Computed values

Calculations on tetragonal ordered Ga0.4Al0.6As [I-4m2, #119] with r2SCAN meta-GGA yield a lowest Γ-point phonon frequency excluding acoustic modes (imaginary reported as negative) of 69.75 cm^-1.
Calculations on trigonal BaCaMg2In2 intermetallic [P-3m1, #164] with HSE06 hybrid DFT yield a lowest Γ-point phonon frequency excluding acoustic modes (imaginary reported as negative) of 57.48 cm^-1.